Task: estimate the PBEsol result for Rh2TiZn (space group No. 225).
Answer: density of states within about 0.2 eV of the Fermi level 0.155 states/eV per atom, mean Fermi velocity 4.530 10⁵ m/s, Drude plasma energy (mean over directions) 2.444 eV and resistivity times mean free path, ρλ (mean over directions) 43.52 10⁻¹⁶ Ω m²

Q: What does MS0 give for CNSi2Zr4 (space group No. 164) (-2.25% biaxial strain in the (0001) plane, other dimensions held)?
A: The density of states within about 0.2 eV of the Fermi level is 0.318 states/eV per atom, the energy relative to the unstrained cell is 19.51 meV/atom and the mean in-plane stress, positive in tension is -8.919 GPa.

Task: estimate the PBEsol result for AuCd2Zr (space group No. 123).
Answer: density of states within about 0.2 eV of the Fermi level 0.815 states/eV per atom and mean Fermi velocity 4.370 10⁵ m/s

Q: What does SOGGA give for TaRh3 (space group P63/mmc)?
A: The density of states within about 0.2 eV of the Fermi level is 0.626 states/eV per atom.